Simulation summary

1. thermal ALD of Ru on Ru(0001) from Ru(hfac)2(CO)2, then HI, then H2, doses: 10 Pa for 2 s then 100 Pa for 10 s then 100 Pa for 10 s, with 5 s purges, hfac: hexafluoroacetylacetonate: a mean-field microkinetic model on r2SCAN+rVV10//rev-vdW-DF2 (worse than guessing on published processes) (remark: this model missed its lab check; the model has no sink for the precursor's carbon, so any that stays limits growth; self-limited growth) net Ru growth per cycle at 300 °C 1.2 atoms/nm², net Ru growth per cycle at 400 °C 1.1 atoms/nm²